Simulation summary

Compound & Symmetry & Method & Result \\
\hline
Mg$_{3}$Ga$_{11}$ & Immm & r²SCAN & 4s orbital population per Ga atom (occupied states) 1.2; centroid of the occupied Ga 4s PDOS (E$_{F}$ = 0) -6.11 eV; 4p orbital population per Ga atom (occupied states) 2.2; centroid of the occupied Ga 4p PDOS (E$_{F}$ = 0) -4.03 eV \\
Sr$_{2}$Sn(Se$_{4}$)(OH)$_{6}$·6H$_{2}$O & P-1 & r²SCAN+rVV10 & density of states effective mass of holes 3.7 mₑ; effective DOS N$_{v}$ (T = 300 K) 1.8e+20 cm⁻³; energy separation between the two highest valence bands 0.72 eV \\
In$_{2}$AlN$_{3}$ & Cmc2$_{1}$ & r²SCAN & energy separation between the two highest valence bands 0.00 eV \\
Sc$_{4}$GeSeS$_{2}$ & P2/m & r²SCAN & 4p orbital population per Se atom (occupied states) 4.7; centroid of the occupied Se 4p PDOS (E$_{F}$ = 0) -4.88 eV; 3p orbital population per S atom (occupied states) 4.8; centroid of the occupied S 3p PDOS (E$_{F}$ = 0) -5.39 eV \\
cubic AuSc$_3$N & Pm-3m, cubic & r²SCAN & interband contribution to ε$_{2}$ at 3 eV 5.4; interband contribution to ε$_{2}$ at 5 eV 8.4 \\
LiCuO & I4/mmm & r²SCAN shifted to the HSE06 gap & refractive index in the long-wavelength limit 2.23; high-frequency dielectric constant 4.96; refractive index at a wavelength of 589 nm 2.40; static electronic birefringence 0.076; birefringence at 589 nm 0.123; direct absorption edge (α = 1 μm⁻¹) 3.01 eV \\
SrPt$_{6}$P$_{2}$ & Pa-3 & r²SCAN & interband contribution to ε$_{2}$ at 0.5 eV 67; interband contribution to ε$_{2}$ at 0.75 eV 46; interband contribution to ε$_{2}$ at 1 eV 34; interband contribution to ε$_{2}$ at 1.25 eV 31; interband contribution to ε$_{2}$ at 1.5 eV 28; interband contribution to ε$_{2}$ at 2 eV 18 \\
Ti$_{5}$MoRu$_{4}$ & P4/mmm & r²SCAN & formation energy from the elements -0.68 eV per atom \\
MgHgSe$_{2}$ & P3m1 & r²SCAN+rVV10 & electric field gradient V$_{zz}$ at Mg 0.28 ×10²¹ V/m²; Mg-site field-gradient asymmetry parameter 0.00; absolute value of the nuclear quadrupole coupling constant of magnesium 1.36 MHz; highest-frequency Mg NQR line 0.409 MHz \\
V$_{2}$Co$_{3}$Ni$_{3}$ & Pmmm & r²SCAN & resistivity × MFP, worst axis 21.2 ×10⁻¹⁶ Ω m²; transport spin polarization -32 % \\
Sr$_{2}$GeP$_{2}$ & P2$_{1}$/c & r²SCAN+rVV10 & first-order pressure coefficient of the electronic gap -14.1 meV/GPa; computed dE_g/d ln V 0.67 eV; computed logarithmic volume derivative of the minimum direct bandgap 1.19 eV; bulk modulus 47.4 GPa \\
C$_{6}$H$_{5}$CuOS & P2$_{1}$2$_{1}$2$_{1}$ & HSE & computed min. direct gap 2.38 eV; bandgap calculated with spin–orbit coupling (SOC) 2.37 eV \\